| Crystal | Space group | Case | Method | Remark | ΔE relative to P3m1 [meV per atom] |
|---|---|---|---|---|---|
| moissanite-6H (silicon carbide) | - | initialized in the P63mc phase | DFT-PBE | doubtful: it includes the strain energy of another functional's geometry | -0.33 |
| Mg3ZnO4 | P4/mmm | - | revTPSS | doubtful: it includes the strain energy of another functional's geometry | -106.1 |